Calculations on Sc15Ru20In4Ga [No. 87] (gap: HSE06, wavelength: 365, period: 100, width: 30, height: 150) with Meep, on r²SCAN yield a wire-grid extinction ratio (ER) at λ = 365 nm of 43.4 dB and a transmittance of the wire-grid polariser at a wavelength of 365 nm of 62 %.

With Meep, on r²SCAN with the gap of HSE06, we obtain for ScHf2Pt3SnGeBi [No. 44] a wire-grid extinction ratio (ER) at λ = 365 nm of 46.8 dB and a transmittance of the wire-grid polariser at a wavelength of 365 nm of 61 %.

With Meep, on r²SCAN, we obtain for La4Al4Ge6Si12O13 [No. 71] (gap: own, wavelength: 365, period: 100, width: 30, height: 150) a wire-grid extinction ratio (ER) at λ = 365 nm of 32.1 dB and a transmittance of the wire-grid polariser at a wavelength of 365 nm of 61 %.

Calculations on FeBe4Si [F-43m] with Meep, on r²SCAN with the gap of HSE06 yield a wire-grid extinction ratio (ER) at λ = 365 nm of 48.1 dB and a transmittance of the wire-grid polariser at a wavelength of 365 nm of 53 %.

With Meep, on r²SCAN+U with the gap of HSE06, we obtain for Ag2CuO4 [P-1] a wire-grid extinction ratio (ER) at λ = 365 nm of 19.5 dB and a transmittance of the wire-grid polariser at a wavelength of 365 nm of 69 %.

Calculations on Heusler Ru2ZrSn (gap: HSE06, wavelength: 365, period: 100, width: 30, height: 150) with an index that was given by hand (remark: a lower bound, with an index that was given by hand) yield a wire-grid extinction ratio (ER) at λ = 365 nm of 67.6 dB.

With Meep, on r²SCAN with the gap of HSE06, we obtain for LiSrAlSb2 [P2/m] a wire-grid extinction ratio (ER) at λ = 365 nm of 42.5 dB and a transmittance of the wire-grid polariser at a wavelength of 365 nm of 60 %.

Calculations on TaRuSb [F-43m] (gap: HSE06, wavelength: 365, period: 100, width: 30, height: 150) with an index that was given by hand (remark: a lower bound, with an index that was given by hand) yield a wire-grid extinction ratio (ER) at λ = 365 nm of 67.6 dB.

With Meep, on r²SCAN, we obtain for MoAlGe [No. 151] a wire-grid extinction ratio (ER) at λ = 365 nm of 52.7 dB and a transmittance of the wire-grid polariser at a wavelength of 365 nm of 59 %.

With Meep, on r²SCAN, we obtain for Y3Zn2Al2Ge4As [No. 10] a wire-grid extinction ratio (ER) at λ = 365 nm of 40.3 dB and a transmittance of the wire-grid polariser at a wavelength of 365 nm of 63 %.

With Meep, on r²SCAN+U with the gap of VASP's G₀W₀@r²SCAN, we obtain for LaCuO3 [No. 167] (gap: G0W0, wavelength: 365, period: 100, width: 30, height: 150) a wire-grid extinction ratio (ER) at λ = 365 nm of 11.4 dB and a transmittance of the wire-grid polariser at a wavelength of 365 nm of 57 %.

Calculations on ScIr3B [No. 221] with Meep, on r²SCAN yield a wire-grid extinction ratio (ER) at λ = 365 nm of 45.2 dB and a transmittance of the wire-grid polariser at a wavelength of 365 nm of 61 %.